Task: estimate the binary-encounter-Bethe (BEB) theory on Hartree-Fock orbitals with an ωB97M-V threshold result for gaseous Cu(acac) (name: (acetylacetonato)copper) (remark: not checked against measurements; its ionization threshold is unsure; Hartree-Fock's electronic state may differ from DFT's).
Answer: peak total electron-impact ionization cross section 16.3 Å² and electron energy at the peak of the ionization cross section 94 eV

Task: estimate the binary-encounter-Bethe (BEB) theory on Hartree-Fock orbitals with an ωB97M-V threshold result for gaseous Rh(PMe3) (name: (trimethylphosphine)rhodium) (remark: not checked against measurements; Hartree-Fock's electronic state may differ from DFT's).
Answer: peak total electron-impact ionization cross section 17.9 Å² and electron energy at the peak of the ionization cross section 71 eV

Q: What does binary-encounter-Bethe (BEB) theory on Hartree-Fock orbitals with an ωB97M-V threshold give for gaseous GaHI2 (name: hydridodiiodogallium) (remark: not checked against measurements)?
A: The peak total electron-impact ionization cross section is 13.5 Å² and the electron energy at the peak of the ionization cross section is 56 eV.

Task: estimate the binary-encounter-Bethe (BEB) theory on Hartree-Fock orbitals with an ωB97M-V threshold result for gaseous HfCl2(NEtMe) (name: dichloro(ethylmethylamido)hafnium) (remark: not checked against measurements; Hartree-Fock's electronic state may differ from DFT's).
Answer: peak total electron-impact ionization cross section 20.3 Å² and electron energy at the peak of the ionization cross section 72 eV

Task: estimate the binary-encounter-Bethe (BEB) theory on Hartree-Fock orbitals with an ωB97M-V threshold result for gaseous HfClBr (name: bromochlorohafnium) (remark: not checked against measurements; Hartree-Fock's electronic state may differ from DFT's; spin-contaminated).
Answer: peak total electron-impact ionization cross section 11.9 Å² and electron energy at the peak of the ionization cross section 62 eV

Q: What does binary-encounter-Bethe (BEB) theory on Hartree-Fock orbitals with an ωB97M-V threshold give for gaseous Ag(OH) (name: hydroxosilver) (remark: not checked against measurements; Hartree-Fock's electronic state may differ from DFT's)?
A: The peak total electron-impact ionization cross section is 7.42 Å² and the electron energy at the peak of the ionization cross section is 90 eV.

Q: What does binary-encounter-Bethe (BEB) theory on Hartree-Fock orbitals with an ωB97M-V threshold give for gaseous BCl(AsH3) (name: (arsine)chloroboron) (remark: not checked against measurements)?
A: The peak total electron-impact ionization cross section is 10.4 Å² and the electron energy at the peak of the ionization cross section is 62 eV.

Task: estimate the binary-encounter-Bethe (BEB) theory on Hartree-Fock orbitals with an ωB97M-V threshold result for gaseous SiF(OEt) (name: ethoxofluorosilicon) (remark: not checked against measurements).
Answer: peak total electron-impact ionization cross section 10.1 Å² and electron energy at the peak of the ionization cross section 84 eV

Q: What does binary-encounter-Bethe (BEB) theory on Hartree-Fock orbitals with an ωB97M-V threshold give for gaseous CF3NF2 (name: pentafluoromethylamine)?
A: The peak total electron-impact ionization cross section is 7.37 Å².

Task: estimate the binary-encounter-Bethe (BEB) theory on Hartree-Fock orbitals with an ωB97M-V threshold result for gaseous Nb(NMe2) (name: (dimethylamido)niobium) (remark: not checked against measurements; Hartree-Fock's electronic state may differ from DFT's).
Answer: peak total electron-impact ionization cross section 14.3 Å² and electron energy at the peak of the ionization cross section 66 eV

Q: What does binary-encounter-Bethe (BEB) theory on Hartree-Fock orbitals with an ωB97M-V threshold give for gaseous Co(SiH3)(CO) (name: carbonyl(silyl)cobalt) (remark: not checked against measurements; its ionization threshold is unsure; Hartree-Fock's electronic state may differ from DFT's)?
A: The peak total electron-impact ionization cross section is 10.5 Å² and the electron energy at the peak of the ionization cross section is 72 eV.

Q: What does binary-encounter-Bethe (BEB) theory on Hartree-Fock orbitals with an ωB97M-V threshold give for gaseous WCl2(OH) (name: dichloro(hydroxo)tungsten) (remark: not checked against measurements; Hartree-Fock's electronic state may differ from DFT's)?
A: The peak total electron-impact ionization cross section is 12.3 Å² and the electron energy at the peak of the ionization cross section is 75 eV.

Task: estimate the binary-encounter-Bethe (BEB) theory on Hartree-Fock orbitals with an ωB97M-V threshold result for gaseous W(C6H6)(CO)2 (name: (benzene)dicarbonyltungsten) (remark: not checked against measurements; Hartree-Fock's electronic state may differ from DFT's).
Answer: peak total electron-impact ionization cross section 24.5 Å² and electron energy at the peak of the ionization cross section 74 eV

Q: What does binary-encounter-Bethe (BEB) theory on Hartree-Fock orbitals with an ωB97M-V threshold give for gaseous AsF2Cl (name: chlorodifluoroarsine) (remark: not checked against measurements)?
A: The peak total electron-impact ionization cross section is 7.51 Å² and the electron energy at the peak of the ionization cross section is 89 eV.

Q: What does binary-encounter-Bethe (BEB) theory on Hartree-Fock orbitals with an ωB97M-V threshold give for gaseous BBr3(CO) (name: tribromo(carbonyl)boron) (remark: not checked against measurements)?
A: The peak total electron-impact ionization cross section is 15.5 Å² and the electron energy at the peak of the ionization cross section is 68 eV.

Task: estimate the binary-encounter-Bethe (BEB) theory on Hartree-Fock orbitals with an ωB97M-V threshold result for gaseous CdS (name: cadmium monosulfide) (remark: not checked against measurements).
Answer: peak total electron-impact ionization cross section 9.96 Å² and electron energy at the peak of the ionization cross section 55 eV

Q: What does binary-encounter-Bethe (BEB) theory on Hartree-Fock orbitals with an ωB97M-V threshold give for gaseous Pt(PF3)4 (name: tetrakis(trifluorophosphine)platinum) (remark: not checked against measurements; Hartree-Fock's electronic state may differ from DFT's)?
A: The peak total electron-impact ionization cross section is 24.3 Å² and the electron energy at the peak of the ionization cross section is 110 eV.

Q: What does binary-encounter-Bethe (BEB) theory on Hartree-Fock orbitals with an ωB97M-V threshold give for gaseous InOBr (name: bromooxoindium) (remark: not checked against measurements)?
A: The peak total electron-impact ionization cross section is 9.59 Å² and the electron energy at the peak of the ionization cross section is 75 eV.

Task: estimate the binary-encounter-Bethe (BEB) theory on Hartree-Fock orbitals with an ωB97M-V threshold result for gaseous Rh(Me-amd)(CO)2 (name: dicarbonyl(N,N'-dimethylacetamidinato)rhodium) (remark: not checked against measurements; Hartree-Fock's electronic state may differ from DFT's).
Answer: peak total electron-impact ionization cross section 24.0 Å² and electron energy at the peak of the ionization cross section 84 eV

Q: What does binary-encounter-Bethe (BEB) theory on Hartree-Fock orbitals with an ωB97M-V threshold give for gaseous Cu(OMe)2 (name: dimethoxocopper) (remark: not checked against measurements; its ionization threshold is unsure; Hartree-Fock's electronic state may differ from DFT's)?
A: The peak total electron-impact ionization cross section is 11.5 Å² and the electron energy at the peak of the ionization cross section is 90 eV.

Task: estimate the binary-encounter-Bethe (BEB) theory on Hartree-Fock orbitals with an ωB97M-V threshold result for gaseous SiH3(NsBu2) (name: (di-sec-butylamino)silane (DSBAS)) (remark: not checked against measurements).
Answer: peak total electron-impact ionization cross section 27.0 Å² and electron energy at the peak of the ionization cross section 74 eV

Q: What does binary-encounter-Bethe (BEB) theory on Hartree-Fock orbitals with an ωB97M-V threshold give for gaseous Si(OMe)3(OiPr) (name: isopropoxytrimethoxysilane) (remark: not checked against measurements)?
A: The peak total electron-impact ionization cross section is 23.8 Å² and the electron energy at the peak of the ionization cross section is 85 eV.

Task: estimate the binary-encounter-Bethe (BEB) theory on Hartree-Fock orbitals with an ωB97M-V threshold result for gaseous Al(O2CH)2 (name: bis(formato)aluminium) (remark: not checked against measurements).
Answer: peak total electron-impact ionization cross section 10.9 Å² and electron energy at the peak of the ionization cross section 90 eV

Task: estimate the binary-encounter-Bethe (BEB) theory on Hartree-Fock orbitals with an ωB97M-V threshold result for gaseous Br2 (name: bromine) (remark: not checked against measurements).
Answer: peak total electron-impact ionization cross section 8.06 Å² and electron energy at the peak of the ionization cross section 62 eV